DFT results

Within HSE06 on r2SCAN geometries, a Zn atom (bonded to 4 O; 1.90 Å from the defect) at an O vacancy holding one H (charge +1; as H on metal; the missing O was bonded to 1 In and 2 Zn; nearest metals Zn at 1.9 Å, In at 1.9 Å, Zn at 1.9 Å, Ga at 3.5 Å and Ga at 3.7 Å) in amorphous In-Ga-Zn oxide (In:Ga:Zn = 1:2:1) (remark: such values missed their lab check; a learned potential made the glass; includes a lasting rearrangement of the glass) is found to have a ⁶⁷Zn NQCC (C_Q) of -27.6 MHz.
A Zn atom (bonded to 3 O; to 4 O without the defect; 2.06 Å from the defect) at an O vacancy (charge 0; the missing O was bonded to 3 Zn; nearest metals Zn at 1.6 Å, Zn at 1.7 Å, Zn at 2.1 Å, Zn at 3.0 Å and Zn at 3.0 Å) in amorphous multicomponent oxide with In, Ga and Zn cations in a mole ratio of 1:1:4 was studied in HSE06 on r2SCAN geometries (remark: such values missed their lab check; a learned potential made the glass), where its ⁶⁷Zn NQCC (C_Q) equals -33.9 MHz.
A Zn atom (neighbours O at 1.90, 1.91 and 1.94 Å; nearest metal In at 2.97 Å; 3.68 Å from the defect) at interstitial H (charge +1; as a hydroxyl; nearest metals Ga at 2.4 Å, In at 2.6 Å, In at 2.7 Å, Zn at 2.8 Å and In at 3.0 Å) in amorphous multicomponent oxide with In, Ga and Zn cations in a mole ratio of 3:1:1 was studied in HSE06 on r2SCAN geometries (remark: such values missed their lab check; a learned potential made the glass), where its ⁶⁷Zn NQCC (C_Q) equals 48.7 MHz and its EFG tensor asymmetry equals 0.17.
A Zn atom (bonded to 4 O; 3.94 Å from the defect) at an O vacancy (charge 0; the missing O was bonded to 4 Zn; nearest metals Zn at 1.2 Å, Zn at 1.5 Å, Zn at 2.6 Å, Zn at 3.0 Å and Zn at 3.0 Å) in a-InZnO (In:Zn = 1:3) was studied in LAK on r2SCAN geometries (remark: such values missed their lab check; a learned potential made the glass; it may ionize in a larger cell; includes a lasting rearrangement of the glass), where its ⁶⁷Zn NQCC (C_Q) equals -12.9 MHz.
A Zn atom (bonded to 4 O; 3.46 Å from the defect) at an O vacancy (charge +2; the missing O was bonded to 1 Ga and 2 Zn; nearest metals Zn at 2.4 Å, Ga at 2.4 Å, Zn at 3.0 Å, Zn at 3.2 Å and Zn at 3.5 Å) in a-GaZnO (Ga:Zn = 1:2) was studied in HSE06 on r2SCAN geometries (remark: such values missed their lab check; a learned potential made the glass), where its ⁶⁷Zn NQCC (C_Q) equals -15.5 MHz.
Within HSE06 on r2SCAN geometries, a Zn atom (with a share of the trapped electrons; neighbours O at 1.95, 1.96 and 2.05 Å; nearest metal Ga at 2.65 Å; 1.91 Å from the defect) at an O vacancy holding one H (charge -1; as H on metal; the missing O was bonded to 1 In, 1 Ga and 2 Zn; nearest metals Ga at 1.5 Å, Zn at 1.9 Å, In at 2.0 Å, Zn at 2.7 Å and Zn at 2.8 Å) in amorphous In-Ga-Zn oxide (In:Ga:Zn = 5:1:6) (remark: such values missed their lab check; a learned potential made the glass; it may ionize in a larger cell; metals trap two of the electrons, and in HSE06 such forms are almost never as stable as charge +1) is found to have a ⁶⁷Zn NQCC (C_Q) of -17.3 MHz and an EFG tensor asymmetry of 0.55.
A Zn atom (bonded to 4 O; 3.85 Å from the defect) at an O vacancy holding two H (charge +2; as one H on metal and a hydroxyl; the missing O was bonded to 3 Ga; nearest metals Ga at 1.9 Å, Ga at 2.0 Å, Ga at 2.1 Å, Zn at 3.0 Å and Ga at 3.1 Å) in a-GaZnO (Ga:Zn = 5:1) was studied in DFT-r2SCAN (remark: such values missed their lab check; a learned potential made the glass; the sign means little, as η is near 1), where its ⁶⁷Zn NQCC (C_Q) equals -22.0 MHz and its EFG tensor asymmetry equals 0.93.
Within LAK on r2SCAN geometries, a Zn atom (bonded to 4 O at 1.93 to 2.18 Å) in amorphous In-Ga-Zn oxide (In:Ga:Zn = 2:1:2) (defect-free, quenched sample 5) (remark: such values missed their lab check; a learned potential made the glass) is found to have a ⁶⁷Zn NQCC (C_Q) of -19.2 MHz.
A Zn atom (bonded to 5 O; 2.92 Å from the defect) at interstitial H (charge +1; as a hydroxyl; nearest metals Zn at 2.4 Å, In at 2.6 Å, In at 2.7 Å, Zn at 2.9 Å and Zn at 3.0 Å) in amorphous In-Ga-Zn oxide (In:Ga:Zn = 1:1:2) was studied in DFT-r2SCAN (remark: such values missed their lab check; a learned potential made the glass; the sign means little, as η is near 1), where its ⁶⁷Zn NQCC (C_Q) equals -17.4 MHz and its EFG tensor asymmetry equals 0.90.
A Zn atom (with a share of the trapped electrons; neighbours O at 1.95, 2.07 and 2.10 Å; nearest metal Ga at 2.43 Å; 1.54 Å from the defect) at an O vacancy (charge 0; the missing O was bonded to 1 Ga and 2 Zn; nearest metals Ga at 1.4 Å, Zn at 1.5 Å, Zn at 1.8 Å, Ga at 3.3 Å and Ga at 3.4 Å) in a-GaZnO (Ga:Zn = 1:1) was studied in DFT-r2SCAN (remark: such values missed their lab check; a learned potential made the glass), where its ⁶⁷Zn NQCC (C_Q) equals -23.7 MHz and its EFG tensor asymmetry equals 0.58.
A Zn atom (bonded to 4 O; 3.65 Å from the defect) at interstitial H (charge +1; as a hydroxyl; nearest metals Ga at 2.4 Å, Ga at 2.5 Å, Zn at 2.6 Å, Zn at 2.7 Å and Ga at 2.9 Å) in amorphous multicomponent oxide with In, Ga and Zn cations in a mole ratio of 1:3:6 was studied in DFT-r2SCAN (remark: such values missed their lab check; a learned potential made the glass), where its ⁶⁷Zn NQCC (C_Q) equals 23.9 MHz and its EFG tensor asymmetry equals 0.55.
A Zn atom (bonded to 4 O; 3.38 Å from the defect) at interstitial H (charge -1; as H on metal; nearest metals In at 1.7 Å, In at 1.8 Å, In at 2.7 Å, Zn at 3.4 Å and Zn at 3.6 Å) in a-InZnO (In:Zn = 5:1) was studied in HSE06 on r2SCAN geometries (remark: such values missed their lab check; a learned potential made the glass; usually not the lowest form at this charge), where its ⁶⁷Zn NQCC (C_Q) equals 18.2 MHz.